Computed values

With r2SCAN, we obtain for CaHfO3 [Cmcm] (remark: doubtful: two programs disagree under PBEsol) a heat of formation of -3.59 eV per atom. As measured, CaHfO3 (Pnma) has a formation enthalpy of -425.1 kcal/mol (298 K).
Calculations on LaTi2SnC [P4/mmm] with WC (remark: doubtful: it includes the strain energy of another functional's geometry) yield a heat of formation of -0.29 eV per atom.
Calculations on Cs2CdCl3I [I4mm] with PBEsol yield a heat of formation of -1.61 eV per atom.
With r2SCAN-L, we obtain for FeCoSn2Si2 [C2] (remark: doubtful: it includes the strain energy of another functional's geometry) a heat of formation of 0.16 eV per atom.
With LDA, we obtain for InAl4N5 [Imm2] (remark: doubtful: it includes the strain energy of another functional's geometry) a heat of formation of -1.42 eV per atom.
With SCAN+rVV10, we obtain for Rb2Li2CaZnSe4 [C222] a heat of formation of -1.41 eV per atom.
Calculations on Au2In3Sb [P-4m2] with LDA yield a heat of formation of -0.19 eV per atom.
Calculations on ordered LaOBr0.25Cl0.25I0.5 [I4mm] with HSE06 yield a heat of formation of -3.13 eV per atom.